First-principles data

When AlZn3Y2 (space group Imm2) is calculated with r²SCAN, the ρλ product along the least favorable axis is 15.2 ×10⁻¹⁶ Ω m².
When AlV8Ta3 (space group R3m) is calculated with r²SCAN, the ρλ product along the least favorable axis is 18.0 ×10⁻¹⁶ Ω m².
When Ga3Ni5La2 (space group Ibam) is calculated with r²SCAN, the ρλ product along the least favorable axis is 23.4 ×10⁻¹⁶ Ω m².
When Hf2V3Ru (space group P63/mmc) is calculated with r²SCAN, the ρλ product along the least favorable axis is 34.1 ×10⁻¹⁶ Ω m².
When Au2YGe2 (space group I4/mmm) is calculated with r²SCAN, the ρλ product along the least favorable axis is 18.9 ×10⁻¹⁶ Ω m².
When InPd2Ba5 (space group I4/mcm) is calculated with r²SCAN, the ρλ product along the least favorable axis is 71.1 ×10⁻¹⁶ Ω m² and the charge-current spin polarization Pj is 3 %.
We ran r²SCAN on Cu12GaAl3 (space group P4/mmm) and found that its ρλ product along the least favorable axis is 7.83 ×10⁻¹⁶ Ω m².
We ran r²SCAN on IrMg4Y (space group Pmma) and found that its ρλ product along the least favorable axis is 34.1 ×10⁻¹⁶ Ω m².
When Y5Si2As2 (space group Cmce) is calculated with r²SCAN, the ρλ product along the least favorable axis is 41.8 ×10⁻¹⁶ Ω m².
We ran r²SCAN on Mg4NiAg (space group P4/mmm) and found that its ρλ product along the least favorable axis is 11.6 ×10⁻¹⁶ Ω m².
We ran r²SCAN on Al8SrBa3 (space group R3m) and found that its ρλ product along the least favorable axis is 17.6 ×10⁻¹⁶ Ω m².
We ran r²SCAN on Al2RhHf (space group Cmcm) and found that its ρλ product along the least favorable axis is 28.0 ×10⁻¹⁶ Ω m².
When Ga5Ir3 (space group P-4n2) is calculated with r²SCAN, the ρλ product along the least favorable axis is 155 ×10⁻¹⁶ Ω m².
We ran r²SCAN on PdHf6Sb2 (space group P-62m) and found that its ρλ product along the least favorable axis is 90.1 ×10⁻¹⁶ Ω m².
We ran r²SCAN on NiTaB2 (space group Pnma) and found that its ρλ product along the least favorable axis is 50.6 ×10⁻¹⁶ Ω m².
When ZnPtIrV (space group P4mm) is calculated with r²SCAN, the ρλ product along the least favorable axis is 26.0 ×10⁻¹⁶ Ω m².
When OsAcNa2O6 (space group P2_1/c) is calculated with r²SCAN, the ρλ product along the least favorable axis is 64.2 ×10⁻¹⁶ Ω m² and the charge-current spin polarization Pj is 98 %.
We ran r²SCAN on Pd5Al6 (space group Immm) and found that its ρλ product along the least favorable axis is 16.1 ×10⁻¹⁶ Ω m².
When Ga2Fe6C (space group P4/mmm) is calculated with r²SCAN, the ρλ product along the least favorable axis is 30.9 ×10⁻¹⁶ Ω m² and the charge-current spin polarization Pj is 11 %.
We ran r²SCAN on Al11CuLa (space group C2/m) and found that its ρλ product along the least favorable axis is 12.6 ×10⁻¹⁶ Ω m².
We ran r²SCAN on NiVB2 (space group Pnma) and found that its ρλ product along the least favorable axis is 40.9 ×10⁻¹⁶ Ω m².
When Ga2ScBa (space group P4/mmm) is calculated with r²SCAN, the ρλ product along the least favorable axis is 27.4 ×10⁻¹⁶ Ω m².
When Al5Co4Fe (space group P4/mmm) is calculated with r²SCAN, the ρλ product along the least favorable axis is 25.4 ×10⁻¹⁶ Ω m².
When Sn3ScAg2Te6 (space group C2/m) is calculated with r2SCAN+rVV10, the ρλ product along the least favorable axis is 53.5 ×10⁻¹⁶ Ω m².
When Au3Rb6O (space group R-3) is calculated with r²SCAN, the ρλ product along the least favorable axis is 98.6 ×10⁻¹⁶ Ω m².
We ran r²SCAN on Al9Pd2Sr (space group P6/mmm) and found that its ρλ product along the least favorable axis is 21.1 ×10⁻¹⁶ Ω m².
When Ba2AgGa4Sn3 (space group P-4m2) is calculated with r²SCAN, the ρλ product along the least favorable axis is 68.2 ×10⁻¹⁶ Ω m².
We ran r²SCAN on In2AgCa3 (space group Cmmm) and found that its ρλ product along the least favorable axis is 15.4 ×10⁻¹⁶ Ω m².
When Fe3Y2B6 (space group Cmmm) is calculated with r²SCAN, the ρλ product along the least favorable axis is 30.2 ×10⁻¹⁶ Ω m².
We ran r²SCAN on Pt2MnLa (space group R-3m) and found that its ρλ product along the least favorable axis is 33.9 ×10⁻¹⁶ Ω m².
We ran r²SCAN on CrFe3 (space group Cmmm) and found that its ρλ product along the least favorable axis is 14.6 ×10⁻¹⁶ Ω m² and its charge-current spin polarization Pj is 34 %.
When Rh5NiCo2 (space group I4/mmm) is calculated with r²SCAN, the ρλ product along the least favorable axis is 6.80 ×10⁻¹⁶ Ω m² and the charge-current spin polarization Pj is -12 %.